DFT results

LaSm3O4Te2 in P4mm, tetragonal, temperature: 300 / r2SCAN / κph ∥ c (300 K, BTE, r2SCAN): 1.95 W/m·K / κL(isotopically pure)/κL(natural) − 1 (r2SCAN, 300 K): 1.8 %
Fe8OsBe6Si9 in Cmmm, orthorhombic / r2SCAN / mean atomic volume: 9.9 Å3/atom
In5SnTe6 in P-3m1, trigonal / vdW-DF-cx / formation energy: -0.28 eV per atom
TaNb2N4 in P4/mmm, tetragonal / r2SCAN, from the optical spectrum / Drude plasma frequency: 7.28 eV